First-principles data

orthorhombic Mn6Rh5Pd (Cmmm, No. 65) / HSE06 hybrid DFT / theoretical bandgap energy 0.00 eV